Simulation summary

crystal  case  functional  remark  distance from the attacked Ge to the leaving S [Å]  distance from the attacked Ge to the molecule's N [Å]  distance from the molecule's N to the transferred H [Å]  distance from the leaving S to the transferred H [Å]
non-crystalline GeS2  reaction Ge-S + NH3 → Ge-NH2 + H-S of one molecule with one Ge-S bond, reactant complex, one 2.42 Å Ge–S bond chosen for a low-energy product, attacked Ge bonded to 2 S, leaving S bonded to 2 Ge at 89° to the reacting bond  r²SCAN+rVV10  a learned potential made the glass  2.44  2.07  1.02  2.96